DFT results

| Crystal | Symmetry | Case | Theory | Remark | Result |
|---|---|---|---|---|---|
| cubic KNaSbNbO6 | #216 | - | DFT-PBE | - | Voigt–Reuss–Hill shear modulus 109.8 GPa; modulus of elasticity (Hill average) 270.3 GPa; highest Γ-point phonon frequency of the simulation cell 849.8 cm⁻¹; ν_H 0.231; polycrystalline longitudinal sound velocity 8.031 km/s; isotropic aggregate V_S 4.750 km/s |
| (001)-oriented orthorhombic Nb2TaCN2 surface | #71 | 4.7 Å slab | rev-vdW-DF2 | doubtful | density of states within about 0.2 eV of the Fermi energy 0.477 states/eV per atom |
| (010)-oriented monoclinic GaIn2Sb2As surface | #8 | 9.0 Å slab | DFT-r2SCAN | - | EA 3.85 eV |
| rhombohedral ZnHgSSe | #160 | V(Zn)^{0} (next to 4 S), 48 atoms/cell | DFT-PBEsol | doubtful | total spin magnetic moment of the cell 0.485 Bohr magnetons; maximum site-projected spin moment 0.042 Bohr magnetons |
| Sb3As5O12 | P1 | - | PBE+D3(BJ) | - | electron effective mass 1.01 m_e |
| Bi3SbTe6 | Cm | - | HSE06@PBE | - | calculated energy gap 0.43 eV |
| rhombohedral Sn2CGe | #160 | - | DFT-PBEsol | - | lowest ω_opt(Γ) (< 0 if imaginary) 53.13 cm⁻¹ |
| orthorhombic Zn5S2Se2Te | #44 | - | DFT-PBE | doubtful: it includes the strain energy of another functional's geometry | formation enthalpy -0.62 eV/atom |